We ran LDA on InGaSSe in No. 160 (+1.6% biaxial strain in the (0001) plane, other dimensions held) and found that its computed smallest valence-to-conduction band gap at the same k-point is 0.217 eV.

We ran AM05 on Pb4Sn2Te3Se3 in C2/m (remark: doubtful: it includes the strain energy of another functional's geometry) and found that its formation enthalpy is -0.40 eV atom⁻¹.

When CoFe2Si in Fm-3m is calculated with BEEF-vdW, the computed Eg is 0.00 eV.

We ran r2SCAN on Zr₃Ir₂PdAl₃ in No. 189 and found that its mean density of states in a window of roughly ±0.2 eV centred on EF is 0.383 states/eV per atom.

We ran r²SCAN+SOC on Mg5Ir6Al in Immm and found that its mean density of states in a window of roughly ±0.4 eV centred on EF is 0.650 states/eV per atom.

When Cs₄BeAsP in No. 160 is calculated with rSCAN, the formation enthalpy is -0.49 eV atom⁻¹.

We ran r2SCAN on AgAlSe₂ (silver aluminium diselenide) in No. 156 and found that its formation enthalpy is -0.65 eV atom⁻¹.

We ran PBEsol on Y2Pd2O5 in P42/m (on the lattice of Y2Co2O5) and found that its average distance from each atom to its closest neighbor is 2.034 Å and its mean distance between the palladium site and the 4 closest atoms is 1.971 Å.

When Li₆WO₆ in No. 148 is calculated with PBEsol, the static dielectric constant ε0 is 15.6.

When Co₂Ag₃Al₃ in No. 123 (at 10 GPa) is calculated with vdW-DF-cx, the mean density of states in a window of roughly ±0.2 eV centred on EF is 0.504 states/eV per atom, the DOS spin polarization near EF is 6.59 % and the largest on-site spin moment is 0.251 μ_B.

When CuInSn in No. 166 is calculated with PET-OMat-S (machine-learned potential), the formation enthalpy is 0.07 eV atom⁻¹.

When SrCaMg₄Cu₄ in No. 2 is calculated with PET-OMat-S (machine-learned potential), the bulk elastic modulus is 40 GPa.